Calculated properties

A Nb–La defect pair (Nb_Zr–La_Zr) in monoclinic ZrO2 (charge 0, atom: Nb with 7 O at 1.88 to 2.26 Å, part of the defect) was studied in PBEsol ΔSCF on r²SCAN geometries (remark: such values missed their lab check, which had only other elements), where its Nb 3d BE shift referenced to the niobium-on-zirconium defect with charge +1 equals -0.28 eV.